Simulation summary

PBEsol run on triclinic intermetallic V₂Ni₁₃(010) surface (space group P1̄), 11.4 Å thick layer finished: density of states N(E) averaged over approximately EF ± 0.2 eV = 1.423 states/eV per atom
r2SCAN run on tetragonal InGaWO₆ (indium gallium tungsten oxide) (space group P4̄2₁m) finished: heat of formation = -2.08 eV atom⁻¹
HISS run on CdI2-type Te₂V finished: highest spin moment of any atom = 1.999 μ_B
PBEsol run on monoclinic intermetallic Ba₃Pd₂Zn₄(110) surface (space group C2/m), 8.3 Å thick layer finished: density of states N(E) averaged over approximately EF ± 0.2 eV = 0.622 states/eV per atom
WC run on tetragonal intermetallic Y₄Au₃Zn (space group P4/mmm), Sn_Zn defect, substituted fraction x = 1/4 (remark: doubtful: it includes the strain energy of another functional's geometry) finished: energy of substitution = -0.79 eV
rev-vdW-DF2 run on stibnite (S₃Sb₂), 2D slab, number of layers: 1 finished: electron effective mass = 0.21 m₀
PBEsol run on tetragonal intermetallic Ta₅Mo₄Co(110) surface (space group P4/mmm), 9.0 Å thick layer finished: vacuum work function = 4.73 eV
PBEsol run on rhombohedral intermetallic Ca₂Mg₂Cu(112̄0) surface (space group R3̄m), 7.8 Å thick layer finished: E_surf = 0.71 J/m2
HSEsol run on GaNbO4 (space group I41md), (110) surface, 7.0 Å film finished: ionization potential = 8.99 eV
PBEsol run on tetragonal intermetallic TaRu₃IrCo₃ (space group P4̄m2), neutral V_Ir defect, 32-atom supercell, referenced to the pure elements finished: defect formation energy = 2.78 eV
HISS run on monoclinic Cd₂Hg₂STe₃(010) surface (space group Cm), 9.0 Å thick layer finished: calculated minimum direct energy gap = 1.968 eV
vdW-DF run on monoclinic K₂Li₃Br₅ (potassium lithium bromide) (space group C2/m), neutral V_Br defect (site 2 of 3), 30-atom supercell, referenced to the pure elements (remark: doubtful: it includes the strain energy of another functional's geometry) finished: defect formation energy = 4.69 eV